{"compound": "Sr2CaIn2As4", "space_group": "C2/m, monoclinic", "method": "DFT (r2SCAN)", "remark": "doubtful: the cell and its end members may not have kept one structure", "ΔH_mix relative to Sr3In2As4 (C2/m) and Ca3In2As4 (C2/m) [meV per atom]": -4.041}